Computed values

## hexagonal Sc$_{2}$VCo$_{3}$ in P6$_{3}$/mmc
DFT (r2SCAN) results
remark: metallic, and in good metals electrons carry most of the heat
Pugh's ratio B/G: 2.28
longitudinal wave velocity: 5.70 km/s
transverse acoustic velocity: 3.00 km/s
mean sound velocity v$_{m}$: 3.35 km/s
T$_{Debye}$: 416 K
κ$_{ph}$,min: 1.1 W/mK

## Nb2Co2AlSb in I-42d
DFT (r2SCAN) results
computed smallest direct gap: 0.84 eV
computed E$_{g}$^SOC: 0.83 eV

## tetragonal Rh$_{2}$SbO$_{6}$ in P4$_{2}$/mnm
DFT (r2SCAN) results
Rh 4d electron count per atom (filled states): 7.1
band center ε_4d − E$_{F}$ of occupied Rh states: -3.13 eV
Sb 5s electron count per atom (filled states): 0.7
band center ε_5s − E$_{F}$ of occupied Sb states: -9.43 eV
Sb 5p electron count per atom (filled states): 1.0
band center ε_5p − E$_{F}$ of occupied Sb states: -6.47 eV

## orthorhombic La$_{3}$InTe$_{6}$ in Cmc2$_{1}$
r2SCAN+rVV10 results
stiffness matrix element C$_{11}$: 74.7 GPa
stiffness matrix element C$_{12}$: 25.2 GPa
stiffness matrix element C$_{13}$: 27.2 GPa
stiffness matrix element C$_{22}$: 62.3 GPa
stiffness matrix element C$_{23}$: 22.1 GPa
stiffness matrix element C$_{33}$: 68.8 GPa

## Rb2Sc2PaSe6 in C2/m
r2SCAN+rVV10 results
computed smallest direct gap: 0.48 eV
computed E$_{g}$^SOC: 0.31 eV

## Li2CuNpS4 in P2/m
DFT (r2SCAN) results
ΔE$_{f}$: -1.27 eV atom⁻¹

## hexagonal YMgGa$_{4}$ in P-6m2
DFT (r2SCAN) results
unscreened plasma frequency: 4.83 eV
root-mean-square Fermi velocity: 8.25 ×10⁵ m/s
product of electrical resistivity ρ and carrier mean free path λ: 18.4 ×10⁻¹⁶ Ω m²
min. plasma freq.: 2.54 eV
ω$_{p}$,max: 5.64 eV
best-axis ρλ: 13.7 ×10⁻¹⁶ Ω m²

## monoclinic KRa$_{2}$ReO$_{6}$ in P2$_{1}$/c
DFT (r2SCAN) results
K 3p electron count per atom (filled states): 5.9
mean energy of the filled potassium 3p states measured from the valence band edge: -11.31 eV
Re 5d electron count per atom (filled states): 3.8
mean energy of the filled rhenium 5d states measured from the valence band edge: -4.45 eV
O 2p electron count per atom (filled states): 5.1
mean energy of the filled oxygen 2p states measured from the valence band edge: -1.79 eV

## AlPSe in C2/m
hybrid DFT (HSE06) results
computed smallest direct gap: 1.46 eV
computed E$_{g}$^SOC: 1.38 eV

## Sr2RhO3 in Immm
DFT (r2SCAN) results
largest on-site spin moment (sphere-integrated): 0.44 μ_B

## orthorhombic NdCoAl$_{4}$ in Pmma
DFT (r2SCAN) results
principal component of the electric field gradient at the cobalt site: -1.86 ×10²¹ V/m²
EFG asymmetry parameter η at the Co site: 0.23
modulus of the cobalt nuclear quadrupole coupling e²Qq/h: 18.9 MHz
highest zero-field quadrupole resonance frequency of the Co nuclei: 4.03 MHz

## orthorhombic RbMgPO$_{4}$ in Pna2$_{1}$
DFT (r2SCAN) results
ΔE$_{f}$: -2.71 eV atom⁻¹

## orthorhombic Cs$_{2}$Co$_{3}$S$_{4}$ in Ibam
DFT (r2SCAN) results
elastic shear modulus: 19.8 GPa
Young's modulus (Y): 49.6 GPa
Poisson's coefficient ν: 0.26
ρ: 4.29 g/cm³
B: 33.7 GPa
universal anisotropy index A^U: 0.13

## monoclinic CuMn$_{3}$Br$_{8}$ in C2/m
r2SCAN+U+rVV10 results
mean local plus induced spin moment per Cu atom: 1 μ_B

## hexagonal Hf$_{3}$Fe$_{2}$Zn$_{3}$ in P-62m
DFT (r2SCAN) results
principal component of the electric field gradient at the hafnium site: 25.2 ×10²¹ V/m²
EFG asymmetry parameter η at the Hf site: 0.12
modulus of the hafnium nuclear quadrupole coupling e²Qq/h: 2054 MHz
highest zero-field quadrupole resonance frequency of the Hf nuclei: 439 MHz
principal component of the electric field gradient at the iron site: 0.08 ×10²¹ V/m²
EFG asymmetry parameter η at the Fe site: 0.00

## monoclinic Rb$_{5}$ThO$_{5}$ in C2/m
DFT (r2SCAN) results
magnetization M: 0.09 μB per atom

## monoclinic C$_{14}$H$_{8}$N$_{2}$ in C2/c
r2SCAN+rVV10 results
electron effective mass perpendicular to the ab plane: 3.5 m₀
b-axis electron effective mass: 3.8 m₀
electron effective mass along [100]: 18 m₀

## orthorhombic Y$_{3}$MgC$_{4}$ in Immm
DFT (r2SCAN) results
width of the hyperbolic region: 0.00 eV
average interband ε₂ between 800 and 2500 nm: 21

## tetragonal Fe$_{2}$Co$_{5}$SiB$_{2}$ in P4/mbm
r2SCAN + SOC results
spin magnetization: 1.31 T

## La2Pt3Zn5 in Ibam
DFT (r2SCAN) results
average La Bader charge: 1.61 e
average Pt Bader charge: -1.27 e
average Zn Bader charge: 0.11 e

## tetragonal Ni$_{2}$CuZn in P4/mmm
DFT (r2SCAN) results
absorptive part of the interband relative permittivity at 0.5 eV: 43
absorptive part of the interband relative permittivity at 0.75 eV: 33
absorptive part of the interband relative permittivity at 1 eV: 28
absorptive part of the interband relative permittivity at 1.25 eV: 24
absorptive part of the interband relative permittivity at 1.5 eV: 24
absorptive part of the interband relative permittivity at 2 eV: 18

## cubic Pd$_{2}$CuAs in Fm-3m
DFT (r2SCAN) results
abs. cross section per particle volume (small sphere in water, 400–700 nm): 16 μm²/μm³
abs. cross section per particle volume (small sphere in water, 700–1350 nm): 8.4 μm²/μm³

## tetragonal Rh$_{3}$Al in I4/mmm
DFT (r2SCAN) results
average Bader volume of Rh: 16.4 Å³
average Bader volume of Al: 5.6 Å³

## TlSeS2 in P1
r2SCAN+rVV10 results
m$_{e}$* at 2° from [10−1]: 0.34 m₀
m$_{e}$* at 21° from [011]: 0.70 m₀
m$_{e}$* at 14° from [1−11]: 1.4 m₀